{"compound": "FeMn₃O₈", "space_group": "R3̄m, #166", "method": "r2SCAN+U+rVV10", "net moment μ_net of the free-standing layer [μB per formula unit]": 11, "monolayer thickness between outermost atomic centers [Å]": 1.91, "layer strain upon isolation from the bulk [%]": -0.2, "interlayer distance in the bulk crystal [Å]": 4.41, "d_min (interlayer, atom to atom) [Å]": 3.01}
{"compound": "LuY3O6", "space_group": "C2", "system": "F on O's site, site 4c at 0.1 0.41 0.49, in the growth that favours it most", "method": "r2SCAN with HSE06 band edges", "formation energy at the VBM for charge state +1 [eV]": -4.18}
{"compound": "Bi₆HfO₁₆P₂", "space_group": "C2, #5", "system": "Nb_Hf", "method": "HSE06", "remark": "further charges may be stable", "ε(+/0) − Ev [eV]": 3.17, "Ec − ε(+/0) [eV]": 0.95, "ε(0/3−) − Ev [eV]": 4.02, "Ec − ε(0/3−) [eV]": 0.10}
{"compound": "Cu₂GaSr", "space_group": "R3̄m, #166", "system": "(101̄1)-oriented surface, Cu termination above Sr and, on the other side, Ga termination above Cu", "method": "r2SCAN", "mean surface energy γ [J/m^2]": 1.18, "azimuthally averaged mean surface stress (tensile > 0) [N/m]": 0.2}